First-principles data

* intermetallic Cu3Sn [P6_3/mmc, no. 194], at 3 GPa: LDA (remark: doubtful: it includes the strain energy of another functional's geometry) enthalpy relative to the Pmmn structure -3.280 meV/atom